Ga4GeO8(20-1) covered by V2AlC(0001) / r2SCAN+rVV10 with HSE06 band edges (remark: this method failed a lab check: a barrier's change between two metals on one substrate) / electron barrier 0.48 eV / hole barrier 3.77 eV
trigonal La2O3(0001) covered by Ti9Se2(010) / r2SCAN+rVV10 with HSE06 band edges (remark: this method failed a lab check: a barrier's change between two metals on one substrate) / electron barrier 1.15 eV / hole barrier 4.13 eV
BaAgSb(0001) covered by WSi2(101) / r2SCAN+rVV10 with HSE06 band edges (remark: this method failed a lab check: a barrier's change between two metals on one substrate) / electron barrier 0.82 eV / hole barrier -0.47 eV
Na on a BeTe(001) substrate / r2SCAN with HSE06 band edges (remark: this method failed a lab check: a barrier's change between two contacts on one III–V crystal; this method failed a lab check: a barrier's change between two nitrides or other such compounds on Si or Ge) / electron barrier 1.14 eV / hole barrier 1.27 eV
RhAs on a Si(111) substrate / r2SCAN with HSE06 band edges (remark: this method failed its lab check) / electron barrier 0.57 eV / hole barrier 0.55 eV
Lu2O3(110) covered by TaO2(100) / r2SCAN+rVV10 with HSE06 band edges (remark: this method failed a lab check: a barrier's change between two metals on one substrate) / electron barrier 1.88 eV / hole barrier 3.83 eV
P-6m2 LiPd(10-11) on I-42m Zr3GeO8(103) / r2SCAN+rVV10 with HSE06 band edges (remark: this method failed a lab check: a barrier's change between two metals on one substrate) / electron barrier 2.32 eV / hole barrier 3.40 eV
S substituting for Si at the Ti5Si3(0001)/Si(111) interface, 1.95 x 10^14 cm^-2 / DFT-r2SCAN (remark: another sort of site lies lower; a lone dopant may differ; an idealized interface; this method failed its lab check) / electron barrier 0.46 eV / hole barrier 0.32 eV